First-principles data

- isolated neutral Cr–Re atom pair, lowest-energy electronic solution found: scalar-relativistic r²SCAN energy of the second-lowest electron configuration found relative to the lowest at r = 0.8 Å 0.64 eV, energy of the second-lowest electron configuration found relative to the lowest at r = 0.9 Å 0.58 eV, energy of the second-lowest electron configuration found relative to the lowest at r = 1 Å 0.48 eV, energy of the second-lowest electron configuration found relative to the lowest at r = 1.1 Å 0.28 eV, energy of the second-lowest electron configuration found relative to the lowest at r = 1.2 Å 0.03 eV, energy of the second-lowest electron configuration found relative to the lowest at r = 1.3 Å 0.24 eV
- isolated neutral Hf–W atom pair, lowest-energy electronic solution found: scalar-relativistic r²SCAN energy of the second-lowest electron configuration found relative to the lowest at r = 2.2 Å 0.08 eV
- an isolated pair of neutral Cs atoms, lowest electronic state found: scalar-relativistic r²SCAN energy of the second-lowest electron configuration found relative to the lowest at r = 1.8 Å 0.21 eV, energy of the second-lowest electron configuration found relative to the lowest at r = 2.6 Å 0.80 eV, energy of the second-lowest electron configuration found relative to the lowest at r = 2.8 Å 0.61 eV, energy of the second-lowest electron configuration found relative to the lowest at r = 3 Å 0.50 eV, energy of the second-lowest electron configuration found relative to the lowest at r = 3.25 Å 0.45 eV, energy of the second-lowest electron configuration found relative to the lowest at r = 3.5 Å 0.46 eV
- isolated neutral Na–Zr atom pair, lowest-energy electronic solution found: scalar-relativistic r²SCAN energy of the second-lowest electron configuration found relative to the lowest at r = 1.2 Å 0.58 eV, energy of the second-lowest electron configuration found relative to the lowest at r = 1.3 Å 0.19 eV, energy of the second-lowest electron configuration found relative to the lowest at r = 1.4 Å 0.27 eV, energy of the second-lowest electron configuration found relative to the lowest at r = 1.5 Å 0.54 eV, energy of the second-lowest electron configuration found relative to the lowest at r = 1.6 Å 0.56 eV, energy of the second-lowest electron configuration found relative to the lowest at r = 1.8 Å 0.60 eV
- isolated neutral Xe–Ta atom pair, lowest-energy electronic solution found: scalar-relativistic r²SCAN energy of the second-lowest electron configuration found relative to the lowest at r = 2 Å 0.09 eV, energy of the second-lowest electron configuration found relative to the lowest at r = 2.2 Å 0.12 eV, energy of the second-lowest electron configuration found relative to the lowest at r = 2.4 Å 0.13 eV, energy of the second-lowest electron configuration found relative to the lowest at r = 2.6 Å 0.10 eV, energy of the second-lowest electron configuration found relative to the lowest at r = 2.8 Å 0.05 eV, energy of the second-lowest electron configuration found relative to the lowest at r = 3 Å 0.02 eV
- isolated neutral Mo–Os atom pair, lowest-energy electronic solution found: scalar-relativistic r²SCAN energy of the second-lowest electron configuration found relative to the lowest at r = 1.4 Å 0.73 eV, energy of the second-lowest electron configuration found relative to the lowest at r = 1.5 Å 0.24 eV, energy of the second-lowest electron configuration found relative to the lowest at r = 1.6 Å 0.26 eV, energy of the second-lowest electron configuration found relative to the lowest at r = 1.8 Å 0.10 eV, energy of the second-lowest electron configuration found relative to the lowest at r = 2 Å 0.28 eV
- an isolated pair of neutral Ag and Ir atoms, lowest electronic state found: scalar-relativistic r²SCAN energy of the second-lowest electron configuration found relative to the lowest at r = 1.6 Å 0.23 eV, energy of the second-lowest electron configuration found relative to the lowest at r = 1.8 Å 0.04 eV, energy of the second-lowest electron configuration found relative to the lowest at r = 2 Å 0.12 eV, energy of the second-lowest electron configuration found relative to the lowest at r = 2.2 Å 0.09 eV, energy of the second-lowest electron configuration found relative to the lowest at r = 2.4 Å 0.06 eV
- an isolated pair of neutral Ag and Sn atoms, lowest electronic state found: scalar-relativistic r²SCAN energy of the second-lowest electron configuration found relative to the lowest at r = 1.2 Å 0.54 eV, energy of the second-lowest electron configuration found relative to the lowest at r = 1.4 Å 0.84 eV, energy of the second-lowest electron configuration found relative to the lowest at r = 1.5 Å 0.41 eV, energy of the second-lowest electron configuration found relative to the lowest at r = 1.6 Å 0.10 eV, energy of the second-lowest electron configuration found relative to the lowest at r = 1.8 Å 0.29 eV, energy of the second-lowest electron configuration found relative to the lowest at r = 2 Å 0.52 eV
- isolated neutral Zn–Mo atom pair, lowest-energy electronic solution found: scalar-relativistic r²SCAN energy of the second-lowest electron configuration found relative to the lowest at r = 0.3 Å 0.43 eV, energy of the second-lowest electron configuration found relative to the lowest at r = 0.35 Å 0.27 eV, energy of the second-lowest electron configuration found relative to the lowest at r = 0.4 Å 0.58 eV, energy of the second-lowest electron configuration found relative to the lowest at r = 0.5 Å 0.69 eV, energy of the second-lowest electron configuration found relative to the lowest at r = 0.6 Å 0.89 eV, energy of the second-lowest electron configuration found relative to the lowest at r = 0.7 Å 0.37 eV
- isolated neutral N–Te atom pair, lowest-energy electronic solution found: scalar-relativistic r²SCAN energy of the second-lowest electron configuration found relative to the lowest at r = 0.4 Å 0.57 eV, energy of the second-lowest electron configuration found relative to the lowest at r = 0.6 Å 0.65 eV, energy of the second-lowest electron configuration found relative to the lowest at r = 0.7 Å 0.56 eV, energy of the second-lowest electron configuration found relative to the lowest at r = 0.8 Å 0.36 eV, energy of the second-lowest electron configuration found relative to the lowest at r = 1 Å 0.28 eV
- isolated neutral K–Tc atom pair, lowest-energy electronic solution found: scalar-relativistic r²SCAN energy of the second-lowest electron configuration found relative to the lowest at r = 1.3 Å 0.03 eV, energy of the second-lowest electron configuration found relative to the lowest at r = 1.4 Å 0.03 eV, energy of the second-lowest electron configuration found relative to the lowest at r = 1.5 Å 0.03 eV, energy of the second-lowest electron configuration found relative to the lowest at r = 1.6 Å 0.25 eV, energy of the second-lowest electron configuration found relative to the lowest at r = 1.8 Å 0.37 eV, energy of the second-lowest electron configuration found relative to the lowest at r = 2 Å 0.01 eV
- isolated neutral V–Mn atom pair, lowest-energy electronic solution found: scalar-relativistic r²SCAN energy of the second-lowest electron configuration found relative to the lowest at r = 0.2 Å 0.43 eV, energy of the second-lowest electron configuration found relative to the lowest at r = 0.35 Å 0.24 eV, energy of the second-lowest electron configuration found relative to the lowest at r = 0.4 Å 0.68 eV, energy of the second-lowest electron configuration found relative to the lowest at r = 0.5 Å 0.16 eV, energy of the second-lowest electron configuration found relative to the lowest at r = 1.2 Å 0.96 eV, energy of the second-lowest electron configuration found relative to the lowest at r = 1.3 Å 0.99 eV
- isolated neutral Mn–La atom pair, lowest-energy electronic solution found: scalar-relativistic r²SCAN energy of the second-lowest electron configuration found relative to the lowest at r = 1.5 Å 0.33 eV, energy of the second-lowest electron configuration found relative to the lowest at r = 1.6 Å 0.17 eV, energy of the second-lowest electron configuration found relative to the lowest at r = 2 Å 0.14 eV
- isolated neutral B–Nb atom pair, lowest-energy electronic solution found: scalar-relativistic r²SCAN energy of the second-lowest electron configuration found relative to the lowest at r = 0.6 Å 0.73 eV, energy of the second-lowest electron configuration found relative to the lowest at r = 0.7 Å 0.75 eV, energy of the second-lowest electron configuration found relative to the lowest at r = 0.8 Å 0.75 eV, energy of the second-lowest electron configuration found relative to the lowest at r = 0.9 Å 0.75 eV, energy of the second-lowest electron configuration found relative to the lowest at r = 1 Å 0.06 eV, energy of the second-lowest electron configuration found relative to the lowest at r = 1.2 Å 0.77 eV
- isolated neutral Al–Ga atom pair, lowest-energy electronic solution found: scalar-relativistic r²SCAN energy of the second-lowest electron configuration found relative to the lowest at r = 1.2 Å 0.29 eV, energy of the second-lowest electron configuration found relative to the lowest at r = 1.3 Å 0.55 eV, energy of the second-lowest electron configuration found relative to the lowest at r = 1.4 Å 0.82 eV, energy of the second-lowest electron configuration found relative to the lowest at r = 2.2 Å 0.63 eV
- isolated neutral Li–Rh atom pair, lowest-energy electronic solution found: scalar-relativistic r²SCAN energy of the second-lowest electron configuration found relative to the lowest at r = 2 Å 0.44 eV
- isolated neutral Tc–Ta atom pair, lowest-energy electronic solution found: scalar-relativistic r²SCAN energy of the second-lowest electron configuration found relative to the lowest at r = 0.4 Å 0.60 eV, energy of the second-lowest electron configuration found relative to the lowest at r = 0.45 Å 0.34 eV, energy of the second-lowest electron configuration found relative to the lowest at r = 0.5 Å 0.31 eV, energy of the second-lowest electron configuration found relative to the lowest at r = 0.6 Å 0.23 eV, energy of the second-lowest electron configuration found relative to the lowest at r = 0.7 Å 0.04 eV, energy of the second-lowest electron configuration found relative to the lowest at r = 0.8 Å 0.23 eV
- isolated neutral Rh–Pd atom pair, lowest-energy electronic solution found: scalar-relativistic r²SCAN energy of the second-lowest electron configuration found relative to the lowest at r = 1.8 Å 0.37 eV, energy of the second-lowest electron configuration found relative to the lowest at r = 2 Å 0.26 eV, energy of the second-lowest electron configuration found relative to the lowest at r = 2.2 Å 0.01 eV
- an isolated pair of neutral Al and Cl atoms, lowest electronic state found: scalar-relativistic r²SCAN energy of the second-lowest electron configuration found relative to the lowest at r = 0.3 Å 0.20 eV, energy of the second-lowest electron configuration found relative to the lowest at r = 0.35 Å 0.15 eV, energy of the second-lowest electron configuration found relative to the lowest at r = 0.6 Å 0.02 eV, energy of the second-lowest electron configuration found relative to the lowest at r = 0.7 Å 0.99 eV
- an isolated pair of neutral Zn and Lu atoms, lowest electronic state found: scalar-relativistic r²SCAN energy of the second-lowest electron configuration found relative to the lowest at r = 1.5 Å 0.63 eV, energy of the second-lowest electron configuration found relative to the lowest at r = 1.6 Å 0.79 eV, energy of the second-lowest electron configuration found relative to the lowest at r = 1.8 Å 0.68 eV, energy of the second-lowest electron configuration found relative to the lowest at r = 2 Å 0.24 eV, energy of the second-lowest electron configuration found relative to the lowest at r = 2.2 Å 0.11 eV, energy of the second-lowest electron configuration found relative to the lowest at r = 2.4 Å 0.41 eV
- isolated neutral Cl–Sn atom pair, lowest-energy electronic solution found: scalar-relativistic r²SCAN energy of the second-lowest electron configuration found relative to the lowest at r = 0.45 Å 0.83 eV, energy of the second-lowest electron configuration found relative to the lowest at r = 0.5 Å 0.47 eV, energy of the second-lowest electron configuration found relative to the lowest at r = 0.6 Å 0.63 eV
- isolated neutral Br–Lu atom pair, lowest-energy electronic solution found: scalar-relativistic r²SCAN energy of the second-lowest electron configuration found relative to the lowest at r = 0.8 Å 0.68 eV, energy of the second-lowest electron configuration found relative to the lowest at r = 0.9 Å 0.39 eV, energy of the second-lowest electron configuration found relative to the lowest at r = 1 Å 0.03 eV, energy of the second-lowest electron configuration found relative to the lowest at r = 1.1 Å 0.66 eV, energy of the second-lowest electron configuration found relative to the lowest at r = 1.2 Å 0.21 eV, energy of the second-lowest electron configuration found relative to the lowest at r = 1.3 Å 0.55 eV
- isolated neutral C–Mn atom pair, lowest-energy electronic solution found: scalar-relativistic r²SCAN energy of the second-lowest electron configuration found relative to the lowest at r = 0.125 Å 0.95 eV, energy of the second-lowest electron configuration found relative to the lowest at r = 0.15 Å 0.84 eV, energy of the second-lowest electron configuration found relative to the lowest at r = 0.2 Å 0.75 eV, energy of the second-lowest electron configuration found relative to the lowest at r = 0.25 Å 0.84 eV, energy of the second-lowest electron configuration found relative to the lowest at r = 0.3 Å 0.95 eV, energy of the second-lowest electron configuration found relative to the lowest at r = 0.35 Å 0.98 eV
- isolated neutral Co–Xe atom pair, lowest-energy electronic solution found: scalar-relativistic r²SCAN energy of the second-lowest electron configuration found relative to the lowest at r = 2.4 Å 0.03 eV, energy of the second-lowest electron configuration found relative to the lowest at r = 2.6 Å 0.02 eV, energy of the second-lowest electron configuration found relative to the lowest at r = 2.8 Å 0.03 eV